Simulation summary

- ordered In0.6Al0.4Sb in I-4m2, no. 119, neutral indium vacancy (V_In) (site 1 of 2), relative to the pure elements, supercell of 30 atoms: SevenNet-0+D3(BJ) (machine-learned potential) defect formation energy 1.0 eV
- TaCoSi in F-43m, no. 216, hafnium at the tantalum position (Hf_Ta), 1 out of 8: DFT (r2SCAN) lattice constant a 5.610 Å, mean distance from the doped site to its 4 nearest neighbours 2.482 Å, change in volume per atom 0.969 %
- MgVRu2 in P4/mmm, no. 123: DFT (r2SCAN) volume 14 Å³/atom
- Ru4Al3B2 in P4/mmm, no. 123, neutral interstitial carbon atom (C_i), simulation box of 36 atoms: N12 density of states within about 0.4 eV of the Fermi level 0.304 states/eV per atom
- Zr2TaGe2 in P4/mbm, no. 127: BEEF-vdW density of states within about 0.4 eV of the Fermi level 0.503 states/eV per atom
- (001)-oriented scheelite LuNbO4 surface in I41/a, no. 88, 10.7-Å-thick slab: rev-vdW-DF2 (remark: doubtful: it includes the strain energy of another functional's geometry) surface energy 1.1 J/m2
- Fe2Ir9Ni in P4/mmm, no. 123, neutral nickel vacancy (V_Ni), relative to the pure elements, supercell of 48 atoms: r²SCAN+rVV10 (remark: doubtful: the cells may be in different spin or electronic states, so their differences needn't come from the stated change) defect formation energy -3.1 eV
- Ta3W2N5 in P-6m2, no. 187, neutral tantalum on the tungsten site (Ta_W), relative to the pure elements, supercell of 40 atoms: PET-OMAD-S (machine-learned potential) defect formation energy -2.3 eV
- La2CuZn4Al3 in P-4m2, no. 115: optB86b-vdW density of states within about 0.4 eV of the Fermi level 0.500 states/eV per atom
- Fe2Co3, (0001) slab, ~10 Å slab cut parallel to the {111} planes of the cubic parent structure: HISS (remark: not the ground state) net moment 2.3 μB/atom
- ScRuAl5 in P4/mmm, no. 123, gold at the ruthenium position (Au_Ru), 1 out of 4: vdW-DF3-opt2 density of states within about 0.4 eV of the Fermi level 0.336 states/eV per atom
- V3Mn4Ga in Pmmm, Pb substituting for Ga, 1 in 4: DFT (PBEsol) density of states within about 0.4 eV of the Fermi level 0.675 states/eV per atom, spin polarisation near the Fermi level -39.95 %, net spin moment of the cell 6.189 μB, largest spin moment on one atom 0.835 μB